{"compound": "In3GaSe3S", "space_group": "P3m1", "system": "neutral Se-on-S antisite, 32-atom cell, from the pure elements", "method": "MACE-MPA-0+D3(BJ) (machine-learned potential)", "E_form [eV]": 0.13}
{"compound": "NbWSe₃Te", "space_group": "P3m1, #156", "system": "neutral Se vacancy (site 2 of 3), 24-atom cell, from the pure elements", "method": "PBE+D3(BJ)", "E_form [eV]": 2.70}
{"compound": "GaAl₂N₃", "space_group": "P3m1, #156", "system": "neutral Al vacancy (site 2 of 2), 24-atom cell, from the pure elements", "method": "PET-OMat-S (machine-learned potential)", "E_form [eV]": 8.70}
{"compound": "cristobalite SiO₂", "space_group": "P4₁2₁2, #92", "system": "neutral Si vacancy, 24-atom cell, O-rich", "method": "DFT-LDA", "E_form [eV]": 7.07}
{"compound": "TaNbC₂", "space_group": "R3̄m, #166", "system": "neutral Nb-on-Ta antisite defect, 28-atom cell, from the pure elements", "method": "GGA-PBEsol", "E_form [eV]": 0.05}
{"compound": "Mo₂Se₃Te", "space_group": "P3m1, #156", "system": "neutral Se vacancy (site 3 of 3), under -1.5% of biaxial strain in the (0001) plane, 24-atom cell, from the pure elements", "method": "SevenNet-0+D3(BJ) (machine-learned potential)", "E_form [eV]": 2.90}
{"compound": "CdTiPAs", "space_group": "R3m, #160", "system": "neutral Ti vacancy, under +1% of biaxial strain in the (0001) plane (on the ordered crystal's own axes), 32-atom cell, from the pure elements", "method": "LAK", "remark": "doubtful: it includes the strain energy of another functional's geometry", "E_form [eV]": 2.63}
{"compound": "WMo", "space_group": "P4/mmm", "system": "neutral Mo-on-W antisite, under +0.75% of biaxial strain in the (001) plane, 32-atom cell, W-rich", "method": "PET-OMAD-S (machine-learned potential)", "E_form [eV]": 0.01}
{"compound": "Zn₂Ga₃AlO₈", "space_group": "R3̄m, #166", "system": "neutral Al-on-Zn antisite defect, 28-atom cell, from the pure elements", "method": "GGA-PBEsol", "E_form [eV]": -1.09}
{"compound": "W3Mo5N8", "space_group": "Cm", "system": "neutral N vacancy (site 5 of 6), 32-atom cell, from the pure elements", "method": "GGA-PBE", "E_form [eV]": 1.57}
{"compound": "Ru", "space_group": "Fm-3m", "system": "neutral N interstitial, 27-atom cell, from the pure elements", "method": "revTPSS", "remark": "doubtful: it includes the strain energy of another functional's geometry", "E_form [eV]": 0.21}
{"compound": "GaAl₃P₃As", "space_group": "R3m, #160", "system": "neutral P vacancy (next to 4 Al), 32-atom cell, from the pure elements", "method": "GGA-PBE", "remark": "doubtful: it includes the strain energy of another functional's geometry", "E_form [eV]": 3.74}
{"compound": "tetragonal WSi₂", "system": "neutral B interstitial, 27-atom cell, from the pure elements", "method": "GGA-PBEsol", "E_form [eV]": 3.35}
{"compound": "MgZnO₂", "space_group": "P6̄m2, #187", "system": "neutral Zn-on-Mg antisite defect, 32-atom cell, from the pure elements", "method": "LAK", "remark": "doubtful: it includes the strain energy of another functional's geometry", "E_form [eV]": 2.57}
{"compound": "c-ZrO₂", "system": "neutral Zr vacancy, 24-atom cell, Zr-rich", "method": "PET-OMat-S+D3(BJ) (machine-learned potential)", "E_form [eV]": 16.31}
{"compound": "PbTi₃O₈", "space_group": "Cmmm, #65", "system": "neutral O vacancy (next to 1 O, 1 Pb and 2 Ti), 24-atom cell, from the pure elements", "method": "r2SCAN meta-GGA", "E_form [eV]": 1.39}
{"compound": "Pt2Al3", "space_group": "P-3m1", "system": "neutral Pt-on-Al antisite (11-fold site), under -0.8% of biaxial strain in the (0001) plane, 45-atom cell, Al-rich", "method": "r2SCAN meta-GGA", "remark": "doubtful: it includes the strain energy of another functional's geometry", "E_form [eV]": 4.43}
{"compound": "CdHgSTe", "space_group": "P3m1, #156", "system": "neutral Hg vacancy, 36-atom cell, from the pure elements", "method": "GGA-PBE", "E_form [eV]": 1.70}
{"compound": "HfN", "space_group": "P63/mmc", "system": "neutral N interstitial, 36-atom cell, N-rich", "method": "GGA-PBEsol", "E_form [eV]": 3.00}
{"compound": "CdHgTe₂", "space_group": "P3m1, #156", "system": "neutral Te vacancy (next to 3 Cd and 1 Hg), 36-atom cell, from the pure elements", "method": "DFT-LDA", "remark": "doubtful: it includes the strain energy of another functional's geometry", "E_form [eV]": 2.98}
{"compound": "Li₂Zn", "space_group": "Cm, #8", "system": "neutral Li vacancy (site 1 of 2), 27-atom cell, Zn-rich", "method": "PBE+D3(BJ)", "remark": "doubtful: it includes the strain energy of another functional's geometry", "E_form [eV]": 0.83}
{"compound": "ZnSiN2", "space_group": "R3m", "system": "neutral Zn-on-Si antisite, 28-atom cell, from the pure elements", "method": "SevenNet-l3i5 (machine-learned potential)", "E_form [eV]": 2.23}
{"compound": "Bi₂O₂Se", "space_group": "I4/mmm, #139", "system": "neutral Se vacancy, 25-atom cell, from the pure elements", "method": "MACE-MPA-0 (machine-learned potential)", "E_form [eV]": 1.58}
{"compound": "fcc Au", "system": "neutral native Au interstitial, 27-atom cell, from the pure elements", "method": "MACE-MPA-0 (machine-learned potential)", "E_form [eV]": 4.84}